Crystal; Space group; Case; Method; Remark; Formation energy E_f [eV]
Br6 Ge1 Tl1 Y1; P312; neutral Tl_i center, 27-atom cell, from the pure elements; DFT (PBEsol); -; 1.48
ScNb2B6; P-31m; neutral Sc vacancy, 54-atom cell, from the pure elements; PET-MAD-S 1.6 (machine-learned potential); -; 3.85
Hf1 Pt4 Se9 Te1; P3m1; neutral Te_Se center (site 4 of 9), 45-atom cell, from the pure elements; BEEF-vdW; doubtful: it includes the strain energy of another functional's geometry; 0.25
Al4 Cu2 Rh1; Cmmm; neutral Cu_Rh center, 42-atom cell, from the pure elements; DFT (PBEsol); -; 2.00
Cr2 Ir1; Fd-3m; neutral V_Ir center, 24-atom cell, Ir-rich; hybrid DFT (HSE06); doubtful: it includes the strain energy of another functional's geometry; 4.57
Ca1 Mn1 O4 Sr1; I4mm; neutral Mn_Sr center, 28-atom cell, from the pure elements; hybrid DFT (HSE06); doubtful: it includes the strain energy of another functional's geometry; 3.28
Al6 Co5 Pt1; Cmmm; neutral V_Co center (site 2 of 3), 36-atom cell, from the pure elements; DFT (PBEsol); -; 1.02
AgHgF6; P-1; neutral F interstitial, 32-atom cell, from the pure elements; DFT (PBEsol); -; 0.55